Simulation summary

Formula & System & Method & Remark & Result \\
\hline
the aqueous cleavage of the In-P bond of In(OH)2(H2O)-PH2 (a cluster model of InP) by H2SO4 & 3 further explicit waters, etchant at 1 mol/L, its parts already together, a path on which the metal first binds the new group & LC-ωPBE-D3(BJ)/SMD//B3LYP-D4 & this method missed its lab check; includes the metal's uptake of water; the metal may hold too few waters & Gibbs free energy change from the isolated reactants to the first transition state, which involves hydrogen transfer, at 25 °C -26.2 kJ/mol; G(INT1) − G(separated reactants), intact bond, metal with no new group other than water, 25 °C -68.6 kJ/mol; ΔG(separated reactants → transition state 2) for forming the In–O bond at 25 °C -35.5 kJ/mol; relative Gibbs energy of TS3 (In-P scission, 25 °C, separated reactants = 0) -49.5 kJ/mol \\
lithium at the coincidence-lattice interface between the (111) face of Cu and the (0001) face of Ru & Γ = 1/0.72 atoms/nm², 13:12 interface supercell, twisted by 16.1°, Ru lattice strained -2.7% and -2.7% & r2SCAN & this method missed its lab check; an idealized interface, with no sites tried inside the Ru; the conductor would break within itself first & Rice-Wang change in cleavage work per impurity atom (negative when embrittling), impurity left on the Ru side of the cleaved interface -0.91 eV; change in ideal work of separation per area, solute remaining on the Ru surface -0.20 J/m² \\
amorphous SiO2 surface with 4.1 OH groups per square nanometer & reaction O-H* + Zr(NMe2)4 → O-Zr(NMe2)3* + HNMe2 (first ligand exchange), cell area 1.45 nm² & r²SCAN+rVV10 & one patch of a glass that a learned potential made; other bonds change too & ΔZPE (separated reactants → separated products) 0.04 eV \\
bare SnO2(110) in the rutile structure & ordered monolayer of the phosphonic acid C8H19O3P (R-PO(OH)2 → RPO3H* + H*, R = octyl, H* on a surface anion) & optB88-vdW on rev-vdW-DF2 geometries & not checked against measurements; sensitive to the slab's thickness; a small difference, which magnifies errors; at one density or more, not every molecule is bonded to the surface; at one density or more, a proton has passed between the heads, so the equation gives their average form & energy change per molecule added on taking the packing density from 3.11 to 4.66 per nm² (negative if energy is released) -2.1 eV \\